{"compound": "SnHgAg2Te2Se2", "space_group": "C2", "system": "neutral vacant Se site", "method": "r2SCAN+rVV10", "change in net spin moment caused by a single vacancy [μ_B]": 0.00}
{"compound": "Ag2MgSiS4", "space_group": "I-42m", "system": "neutral S vacancy", "method": "HSE06+D3", "change in net spin moment caused by a single vacancy [μ_B]": 0.00}
{"compound": "wurtzite-stannite HgCu2SiS4", "system": "neutral vacant Cu site", "method": "r²SCAN", "change in net spin moment caused by a single vacancy [μ_B]": 0.00}
{"compound": "InGa5N6", "space_group": "P3m1", "system": "neutral Ga vacancy", "method": "r²SCAN", "change in net spin moment caused by a single vacancy [μ_B]": 1}
{"compound": "Ruddlesden–Popper Zr2Ba3O7", "system": "neutral vacant Zr site", "method": "r²SCAN", "change in net spin moment caused by a single vacancy [μ_B]": 0.00}
{"compound": "AgMg2GaS4", "space_group": "I-42m", "system": "neutral Ag vacancy", "method": "r2SCAN+rVV10", "change in net spin moment caused by a single vacancy [μ_B]": 0.00}
{"compound": "Pr3UN4", "space_group": "P2/c", "system": "neutral N vacancy", "method": "r2SCAN+rVV10", "remark": "4f moments left out", "change in net spin moment caused by a single vacancy [μ_B]": 0.13}
{"compound": "LaLuO3 (lanthanum lutetium oxide)", "space_group": "Pnma", "system": "neutral vacant Lu site", "method": "r²SCAN", "change in net spin moment caused by a single vacancy [μ_B]": 1}
{"compound": "ordered Cd0.2Zn0.8O", "space_group": "Cc", "system": "neutral vacant O site", "method": "r²SCAN", "change in net spin moment caused by a single vacancy [μ_B]": 0.00}
{"compound": "Mo-Co-Pt compound MoCoPt2", "space_group": "P4/mmm", "system": "neutral vacant Co site", "method": "r²SCAN", "change in net spin moment caused by a single vacancy [μ_B]": 3.43}
{"compound": "Nd11Ni4In9", "space_group": "Cmmm", "system": "neutral Ni vacancy", "method": "r²SCAN", "remark": "4f moments left out", "change in net spin moment caused by a single vacancy [μ_B]": 0.00}
{"compound": "Hg3TeS2", "space_group": "C2", "system": "neutral vacant Hg site", "method": "r2SCAN+rVV10", "remark": "unsure", "change in net spin moment caused by a single vacancy [μ_B]": 0.00}